r2SCAN run on VRh (No. 51), at the lattice parameters of CrRh (remark: without LO-TO splitting) finished: highest optical phonon frequency at Γ = 303 cm^-1
rVV10 run on ScInSb2S6 (R3m), -3% biaxial strain in the (0001) plane (remark: without LO-TO splitting) finished: highest optical phonon frequency at Γ = 337 cm^-1
PBEsol run on Y₃Pd₂Cu (No. 123) (remark: without LO-TO splitting) finished: highest optical phonon frequency at Γ = 175 cm^-1
AM05 run on YVSe₄ (No. 88) (remark: without LO-TO splitting) finished: highest optical phonon frequency at Γ = 345 cm^-1
r2SCAN run on SrCaAu2Ga2 (P-3m1), -0.75% uniaxial strain along [1-100] (remark: without LO-TO splitting) finished: highest optical phonon frequency at Γ = 207 cm^-1
PBEsol run on cubic TiAl₃, +3% [110]/[001] shear strain (remark: without LO-TO splitting) finished: highest optical phonon frequency at Γ = 361 cm^-1
PBEsol run on HfV₂C₂ (No. 166) (remark: without LO-TO splitting) finished: highest optical phonon frequency at Γ = 638 cm^-1
PET-MAD-S 1.6 (machine-learned potential) run on NbMo5PtAg (Pmm2) (remark: without LO-TO splitting) finished: highest optical phonon frequency at Γ = 260 cm^-1
PBEsol run on BaPt₄Cd (No. 216) (remark: without LO-TO splitting) finished: highest optical phonon frequency at Γ = 206 cm^-1
r2SCAN run on Zr₂AlC (No. 160), at the lattice parameters of Ti₂AlC (remark: without LO-TO splitting) finished: highest optical phonon frequency at Γ = 688 cm^-1
PET-OMat-S (machine-learned potential) run on SrCaAu₂Zn (No. 44) (remark: without LO-TO splitting) finished: highest optical phonon frequency at Γ = 158 cm^-1
LDA run on TiRhCuPb (No. 216) (remark: without LO-TO splitting) finished: highest optical phonon frequency at Γ = 187 cm^-1